First-principles data

- Sc<sub>4</sub>GeTe<sub>4</sub> (C2/m), (110) surface plane, 15.1 Å film: PET-MAD-S 1.6 (machine-learned potential) surface energy 1.03 J/m²
- Na2ScO6I (R-3), (11-20) surface, 5.5 Å film: r²SCAN+D3(BJ) surface energy 1.48 J/m²
- Ag<sub>2</sub>Cu<sub>3</sub>In (Cm), (010) surface plane, 9.1 Å film: hybrid DFT (HSE06) (remark: doubtful: it includes the strain energy of another functional's geometry) surface energy 1.07 J/m²
- Zr4Ru (I4/m), (101) surface, 12.1 Å film: DFT-PBEsol surface energy 2.10 J/m²
- Mg<sub>4</sub>HfAg<sub>5</sub> (P4/mmm), (101) surface plane, 12.5 Å film: MACE-MPA-0 (machine-learned potential) surface energy 1.08 J/m²
- dicalcium cuprate (Immm), (100) surface plane, 4.8 Å film: SevenNet-0 (machine-learned potential) surface energy 1.50 J/m²
- TaNbWSi<sub>6</sub> (Fmm2), (100) surface plane, 9.2 Å film: BEEF-vdW (remark: doubtful: it includes the strain energy of another functional's geometry) surface energy 2.27 J/m²
- Nb<sub>4</sub>RhPt<sub>3</sub> (P4/mmm), (110) surface plane, 3.9 Å film: hybrid DFT (HSE06) (remark: doubtful: it includes the strain energy of another functional's geometry) surface energy 2.51 J/m²
- CaMg<sub>3</sub>Zn (P2<sub>1</sub>/m), (010) surface plane, 8.5 Å film: HSEsol (remark: doubtful: it includes the strain energy of another functional's geometry) surface energy 0.78 J/m²
- BaMgO<sub>2</sub> (Pnma), (010) surface plane, 8.7 Å film: DFT-PBEsol surface energy 1.19 J/m²
- Ag<sub>4</sub>SnSb (P4/mmm), (110) surface plane, 10.5 Å film: PET-OMat-S (machine-learned potential) surface energy 0.30 J/m²
- Y<sub>3</sub>Rh (Pnma), (100) surface plane, 3.5 Å film: PET-OMAD-S (machine-learned potential) surface energy 1.25 J/m²
- MnAl2 (Fddd), (010) surface, 3.9 Å film: hybrid DFT (HSE06) (remark: doubtful: it includes the strain energy of another functional's geometry) surface energy 1.42 J/m²
- Hf<sub>2</sub>NiGe<sub>2</sub> (C2/m), (010) surface plane, 3.9 Å film: DFT (r2SCAN) surface energy 1.99 J/m²
- YCu<sub>2</sub>Si<sub>2</sub> (I4/mmm), (100) surface plane, 3.9 Å film: DFT (LDA) (remark: doubtful: it includes the strain energy of another functional's geometry) surface energy 1.87 J/m²
- In<sub>2</sub>GaP<sub>2</sub>As (P-3m1), (10-10) surface plane, 9.9 Å film: DFT-PBEsol surface energy 0.39 J/m²
- Ce<sub>2</sub>Pd<sub>2</sub>Cd (P4/mbm), (100) surface plane, 11.5 Å film: DFT-PBEsol surface energy 1.40 J/m²
- HfTa<sub>2</sub>NbN<sub>4</sub> (P3m1), (11-20) surface plane, 6.0 Å film: DFT-PBEsol surface energy 2.77 J/m²
- Y<sub>3</sub>Pd<sub>2</sub>Zn (P-3m1), (10-10) surface plane, 12.8 Å film: DFT (r2SCAN) surface energy 1.17 J/m²
- TaAlB (Cmcm), (100) surface plane, 8.2 Å film: PET-OMat-S (machine-learned potential) surface energy 2.70 J/m²
- RuRh<sub>2</sub>Ga<sub>3</sub> (P-3m1), (10-10) surface plane, 7.3 Å film: DFT-PBEsol surface energy 2.17 J/m²
- Ti6SnSb2 (P-62m), (10-10) surface, 12.4 Å film: hybrid DFT (HSE06) (remark: doubtful: it includes the strain energy of another functional's geometry) surface energy 1.71 J/m²
- MgYPd<sub>4</sub>Sn<sub>2</sub> (R-3m), (11-20) surface plane, 4.6 Å film: DFT (r2SCAN) surface energy 0.97 J/m²
- MnFe<sub>2</sub>F<sub>8</sub> (I-42m), (110) surface plane, 10.0 Å film: CHGNet 0.3.0 (machine-learned potential) (remark: not the ground state) surface energy 0.41 J/m²
- VIr2Zn (P4/mmm), (110) surface, 3.9 Å film: PET-OMAD-S (machine-learned potential) surface energy 2.68 J/m²
- HgZn2S2Se (R3m), (11-20) surface, 9.8 Å film: Stillinger-Weber (force field) surface energy 0.83 J/m²
- IrPdSi<sub>2</sub> (P2<sub>1</sub>/m), (001) surface plane, 12.1 Å film: hybrid DFT (HSE06) (remark: doubtful: it includes the strain energy of another functional's geometry) surface energy 2.06 J/m²
- BaCu<sub>2</sub>Se<sub>2</sub> (Pnma), (010) surface plane, 8.3 Å film: PET-OMat-S (machine-learned potential) surface energy 0.46 J/m²
- RhNiCuZn (F-43m), (110) surface plane, 10.2 Å film: MACE-MPA-0 (machine-learned potential) surface energy 1.53 J/m²
- Sc<sub>2</sub>Au<sub>4</sub>ZnGa (R-3m), (10-10) surface plane, 6.6 Å film: PET-OMAD-S (machine-learned potential) surface energy 1.19 J/m²
- InAlTe3 (P21/c), (010) surface, 8.1 Å film: DFT (r2SCAN) surface energy 0.17 J/m²
- V<sub>3</sub>Rh<sub>2</sub> (I4/mmm), (110) surface plane, 8.3 Å film: HISS (remark: doubtful: it includes the strain energy of another functional's geometry) surface energy 2.69 J/m²